Calculated properties

triclinic Al5PAs2Sb2 in No. 1 was studied in DFT (PBE), where its lattice constant a equals 4.155 Å, its lattice constant b equals 5.881 Å and its lattice constant c equals 11.00 Å.
Within DFT (PBEsol), C on the N site (next to 3 Nb and 3 Ta) in monoclinic TaNb2N3 in No. 8 (1-in-18 replacement) is found to have a lattice constant a of 7.653 Å, a lattice constant b of 2.936 Å, a lattice constant c of 5.834 Å, a mean distance from the doped site to its 6 nearest neighbours of 2.217 Å and a change in volume per atom of 0.227 %.